Computed values

Calculations on a Ta_Nb center in N₂NbV [No. 187] (dopant: Ta, 25%) with r2SCAN+rVV10 yield a density of states within about 0.4 eV of the Fermi energy of 0.166 states/eV per atom.
With GGA-PBE, we obtain for Al₃GaN₆Y₂ [No. 1] (remark: doubtful: it includes the strain energy of another functional's geometry) a mixing energy relative to YAl₂N₃ and YGa₂N₃ in the Cmc21 structure of 1.213 meV per atom.
Calculations on an Ag_Cu center in copper zinc tin selenide [No. 121] (1/8 substitution) with GGA-PBE yield an a of 5.794 angstrom, a lattice constant c of 11.61 angstrom, an average distance from the dopant site to its 4 nearest neighbors of 2.618 angstrom and an atomic volume change ΔΩ/Ω0 of 1.574 %.
With r²SCAN, we obtain for a Li_Zn center in AlGaO₄Zn [No. 74] (1/4 substitution) a substitutional energy of 1.48 eV.
Calculations on a (100)-oriented F₄MgZn surface [No. 65] (d_slab = 6.7 Å) with GGA-PBE yield a surface energy of 0.41 J m-2.
Calculations on a Ge_Al center in AlGaNP [No. 160] (1/7 substitution) with PET-OMat-S (machine-learned potential) yield a substitutional energy of 1.01 eV.
With GGA-PBEsol, we obtain for ruthenium monoaluminide [No. 166] (ε_biaxial = -1.5%, strain plane (111)) an a of 4.145 angstrom and a lattice constant c of 5.206 angstrom.
Calculations on VHfZrNbO8 [I-4] with rev-vdW-DF2 yield a largest on-site spin moment of 1.750 μ_B.
Calculations on a (001)-oriented rocksalt indium mononitride surface [No. 225] (d_slab = 7.0 Å) with LDA (remark: doubtful: it includes the strain energy of another functional's geometry) yield a surface energy of 1.07 J m-2.
With GGA-PBEsol, we obtain for a (112̄0)-oriented HfN₂W surface [No. 187] (d_slab = 7.4 Å) a workfunction of 3.78 eV.
Calculations on Sn substituting for As in TaAs [I41md] (1 in 18) with optB88-vdW (remark: doubtful: it includes the strain energy of another functional's geometry) yield a substitutional energy of 2.54 eV.
Calculations on the (010) surface of LaAsTe [Pnma] (8.3 Å film) with r²SCAN yield an E_vac − E_CBM of 3.40 eV.
With SevenNet-0 (machine-learned potential), we obtain for ZnCdTi2O6 [R3] a G_VRH of 43.92 GPa, a polycrystalline Young's modulus (Hill) of 120.2 GPa, a frequency of the highest optical mode at Γ in the computed cell of 679.3 1/cm, a mixing energy relative to ZnTiO₃ and CdTiO₃ in the R3̄ structure of 8.448 meV per atom, a Hill-averaged Poisson ratio of 0.369 and an aggregate compressional wave velocity VP of 6.277 km s⁻¹.
Calculations on a S_N center (site 2 of 7) in Al₂N₇Sc₂Y₃ [No. 160] (1/21 substitution) with HSE (remark: doubtful) yield a total spin magnetic moment of the cell of 0.500 μ_B and a largest on-site spin moment of 0.054 μ_B.
With PBE+D3(BJ), we obtain for BrCl₂Ge₃I₆Rb₃ [No. 8] a hole effective mass mh* harmonically averaged over directions of 0.068 m0.
With BLYP, we obtain for SSb₂Te₂ [No. 160] a calculated direct gap Eg,dir of 0.490 eV.
Calculations on a (101̄1)-oriented film of indium metal (thickness: approx. 12 Å) with GGA-PBE yield an a of 3.549 angstrom, a length of lattice vector b of 5.477 angstrom, a mean NN distance of 3.263 angstrom and a geometric thickness (center to center of the outermost atoms) of 8.350 angstrom.
With MS2, we obtain for a (111)-oriented carbon surface [No. 227] (10.3 Å thick hydrogen-passivated film) an E_vac − E_VBM of 3.84 eV.
With PBE+D3(BJ), we obtain for Al substituting for Pt in ZrPtSe4 [P-3m1] (1 in 4) an a of 3.713 angstrom, a lattice constant c of 11.18 angstrom, an average distance from the dopant site to its 6 nearest neighbors of 2.546 angstrom and an atomic volume change ΔΩ/Ω0 of -0.018 %.
With MACE-MPA-0 (machine-learned potential), we obtain for a Fe_V center in HfS₄V [No. 164] (1/4 substitution) (remark: doubtful: it includes the strain energy of another functional's geometry) a substitutional energy of 1.84 eV.
Calculations on Mg3Sb2 [C2/m] with GGA-PBE yield an a of 7.950 angstrom, a length of lattice vector b of 4.604 angstrom, a lattice constant c of 7.273 angstrom, a mass density of 3.948 g/cm³, a mean NN distance of 2.901 angstrom and an average distance d_avg from Sb to the 7 nearest atoms of 2.981 angstrom. In experiments on Mg3Sb2 (P-3m1), the density is 4.088 g/cm³ (298 K).
Calculations on a V_Si[0] center (site 1 of 2) in GeO₈Si₃ [No. 5] (24-atom host supercell) with HSE06@PBE yield a calculated widest gap in the density of states around EF of 2.741 eV, a calculated E_gap (HOMO-LUMO) of 2.519 eV, a total spin magnetic moment of the cell of 4 μ_B and a largest on-site spin moment of 0.594 μ_B.
Calculations on S₈SnTi₃ [No. 164] with PBE+D3(BJ) yield a density of states within about 0.4 eV of the Fermi energy of 0.198 states/eV per atom.
Calculations on a Tiᵢ[0] center in PtSe₂Te₂Ti [No. 6] (24-atom cell, chemical potentials of the pure elements) with MACE-MPA-0 (machine-learned potential) (remark: doubtful: it includes the strain energy of another functional's geometry) yield a formation enthalpy of -1.06 eV.